{"compound": "MgGeP2O8", "space_group": "C2/m", "method": "GGA-PBEsol", "electron effective mass [m₀]": 0.57}
{"compound": "Tl2ThSnS4", "space_group": "P2/m", "method": "GGA-PBEsol", "electron effective mass [m₀]": 0.33}
{"compound": "Ga2Y2BN5", "space_group": "Imm2", "method": "GGA-PBEsol", "electron effective mass [m₀]": 0.23}
{"compound": "Na2InI3", "space_group": "Immm", "method": "WC", "remark": "doubtful", "electron effective mass [m₀]": 0.36}
{"compound": "SnSiO4", "space_group": "C2221", "method": "SCAN", "electron effective mass [m₀]": 0.53}
{"compound": "CaTa2O6", "space_group": "P4/mmm", "method": "mBEEF", "remark": "doubtful", "electron effective mass [m₀]": 0.43}
{"compound": "CdBeSSe", "space_group": "Pmn21", "method": "DFT-LDA", "electron effective mass [m₀]": 0.20}
{"compound": "Sn4F4I3Br", "space_group": "Cm", "method": "r2SCAN+rVV10", "electron effective mass [m₀]": 0.43}
{"compound": "In2TeSe", "space_group": "R3m", "method": "r2SCAN+rVV10", "electron effective mass [m₀]": 0.09}
{"compound": "Cs2I5Cl", "space_group": "R-3m", "method": "HSE06 hybrid DFT", "electron effective mass [m₀]": 1.92}
{"compound": "Ba3CaBiTe2Br", "space_group": "Immm", "method": "GGA-PBEsol", "remark": "doubtful", "electron effective mass [m₀]": 0.35}
{"compound": "ZnGa2SnAs4", "space_group": "I-42m", "method": "r2SCAN meta-GGA", "electron effective mass [m₀]": 0.04}
{"compound": "Sn2Pb2STe2Se", "space_group": "Pm", "method": "rVV10", "electron effective mass [m₀]": 0.20}
{"compound": "RbCuTe", "space_group": "P-6m2", "method": "GGA-PBEsol", "electron effective mass [m₀]": 0.10}
{"compound": "CsK2Tl2H5", "space_group": "C2/m", "method": "HSE06 hybrid DFT", "electron effective mass [m₀]": 0.43}
{"compound": "AgAlSiSe4", "space_group": "I-4", "method": "r2SCAN meta-GGA", "electron effective mass [m₀]": 0.25}
{"compound": "HfSeH2", "space_group": "I4mm", "method": "LDA+SOC", "electron effective mass [m₀]": 0.41}
{"compound": "BaSrOsH6", "space_group": "F-43m", "method": "r2SCAN+D3(BJ)-ATM", "electron effective mass [m₀]": 0.92}
{"compound": "Ga2TeS", "space_group": "P63mc", "method": "PBEsol+D3(BJ)", "electron effective mass [m₀]": 0.12}
{"compound": "Sr2CdS3", "space_group": "Immm", "method": "r2SCAN+D3(BJ)", "electron effective mass [m₀]": 0.30}
{"compound": "Sr4CaS5", "space_group": "I4/mmm", "method": "WC", "remark": "doubtful", "electron effective mass [m₀]": 0.39}
{"compound": "HfSe2Br2", "space_group": "C2/m", "method": "r2SCAN+D3(BJ)", "electron effective mass [m₀]": 0.54}
{"compound": "K2LuAlO4", "space_group": "P2/m", "method": "optB88-vdW", "electron effective mass [m₀]": 0.38}
{"compound": "Pb4SnS3TeSe", "space_group": "Imm2", "method": "HSE06 hybrid DFT", "electron effective mass [m₀]": 0.16}